HSE06 run on KCa7V8O16 [C2] finished: largest atomic moment = 2.23 μB, magnetisation = 0.16 T, lead of parallel spins over the best other order = -115 meV per magnetic atom
r²SCAN run on BiCd3O6 [R-3, #148] finished: largest atomic moment = 0.16 μB, magnetisation = 0.08 T, size of the spin polarisation at Fermi level = 100 %, lead of parallel spins over the best other order = 11 meV per magnetic atom
r²SCAN+rVV10 run on RuMo7Se16 [P1, #1] finished: largest atomic moment = 0.57 μB, magnetisation = 0.00 T, lead of parallel spins over the best other order = -6 meV per magnetic atom
r²SCAN run on Ti4VN4 [I4/m, #87] finished: largest atomic moment = 1.22 μB, magnetisation = 0.17 T, size of the spin polarisation at Fermi level = 36 %, lead of parallel spins over the best other order = 31 meV per magnetic atom
HSEsol run on Al35MoN36 [Cm] (remark: the magnetic order is undecided) finished: largest atomic moment = 1.35 μB, magnetisation = 0.05 T
revTPSS run on RbFe2P2 [I4/mmm] (remark: the magnetic order is undecided) finished: largest atomic moment = 0.67 μB, magnetisation = 0.15 T, size of the spin polarisation at Fermi level = 55 %, lead of parallel spins over the best other order = 1 meV per magnetic atom
r²SCAN+rVV10 run on Pb2Mn3O8 [R-3m, #166] finished: largest atomic moment = 2.51 μB, magnetisation = 0.00 T, lead of parallel spins over the best other order = -1 meV per magnetic atom
r²SCAN run on La2NiSnO6 [P21/c] finished: largest atomic moment = 1.65 μB, magnetisation = 0.00 T, lead of parallel spins over the best other order = -7 meV per magnetic atom